DFT results

rev-vdW-DF2 predicts that the surface reaction Ir(acac)(CO)2* → Ir(CH3C(O)CC(CH3)O)(CO)2* + H* on the Ir(211) surface carrying 7.7 preadsorbed CO per square nanometre (1.82 nm² cell, acac: acetylacetonate) (remark: this method missed its lab check on clean surfaces' barriers; an adsorbed state may be short-lived; it may split as it lands; the barrier may be far too high, as the path may not begin at the reactant's lowest pose) has an activation barrier relative to the adsorbed reactant of 0.74 eV.
r2SCAN+rVV10//rev-vdW-DF2 predicts that the reaction H2O* → OH* + H* on Al/Ru-terminated RuAl(110) (remark: the same calculation in rev-vdW-DF2 missed its lab check; the slab's lower magnetic state isn't used) has an activation barrier relative to the adsorbed reactant of 0.61 eV and an apparent activation energy relative to the gas-phase reactant of -0.05 eV.
RPBE//rev-vdW-DF2 predicts that the reaction NiCp2* → Ni(Cp)* + (Cp)* on Ni/Si-terminated NiSi(111) precovered with 1.3 (Cp) per nm² (1.54 nm² surface supercell) (remark: the saddle is mainly another motion than the bond's breaking) has an activation barrier relative to the adsorbed reactant of 1.22 eV.
r2SCAN+rVV10//rev-vdW-DF2 gives the reaction Hf(NH2)CpCl3* → HfCp(NH)Cl3* + H* on Hf/N-terminated HfN(100) (remark: the same calculation in rev-vdW-DF2 missed its lab check) an activation barrier relative to the adsorbed reactant of 1.00 eV.
RPBE//rev-vdW-DF2 predicts that the reaction CH3OH* → CH2OH* + H* on Mo(321) precovered with 1.2 PhEt per nm² (1.67 nm² cell, PhEt: ethylbenzene) has an activation barrier relative to the adsorbed reactant of 0.83 eV and an activation energy of the reverse reaction from the separately adsorbed products of 1.42 eV.
rev-vdW-DF2 predicts that (CH3)2NNH2(ads) → N(CH3)2(ads) + NH2(ads) on F-covered Rh(111), initial F coverage 9.9 atoms nm⁻² (1.01 nm² surface supercell) (remark: this method missed its lab check on clean surfaces' barriers; the barrier may be too high, as the path starts above the reactants' lowest state) has an activation barrier relative to the adsorbed reactant of 1.32 eV and a transition-state destabilisation relative to the clean surface, both energies referenced to the gas (positive = less stable) of -0.46 eV.
optB88-vdW//rev-vdW-DF2 gives the surface step Cu(CH3CH(CH2)CH3)_ads → Cu_ads + CH3CH(CH2)CH3_ads on Al/Cu-terminated θ-CuAl2(101) (remark: the same calculation in rev-vdW-DF2 missed its lab check; a bond is so stretched that an adsorbate may be little more than its pieces; the surface itself rearranges; only an estimate, as no saddle converged; the top lies below the separated reactants or products) an activation barrier relative to the adsorbed reactant of -0.08 eV.
rev-vdW-DF2 predicts that the reaction Co(Me-amd)2* → Co(Me-amd)* + Me-amd* on Co/Si-terminated CoSi2(110) (Me-amd: N,N'-dimethylacetamidinate) (remark: this method missed its lab check; DFT didn't follow the whole path) has an activation barrier relative to the adsorbed reactant of 0.50 eV and an apparent activation energy relative to the gas-phase reactant of -3.02 eV.
RPBE//rev-vdW-DF2 predicts that the reaction RuCp(CO)2* → Ru(CO)2* + (Cp)* on Ru(10-11) (remark: a much lower path may exist; DFT didn't follow the whole path) has an activation barrier relative to the adsorbed reactant of 1.57 eV.